First-principles data

| Crystal | Space group | Case | Theory | Result |
|---|---|---|---|---|
| Hf2Ge | No. 140 | +2.4% isotropic strain within the (001) plane | PET-OMAD-S (machine-learned potential) | cell volume per atom 19.4 Å³ per atom |
| ScTaO4 | No. 119 | lattice fixed to that of YTaO4 | PBEsol | hole conductivity effective mass (directional harmonic mean) 4.343 m_0 |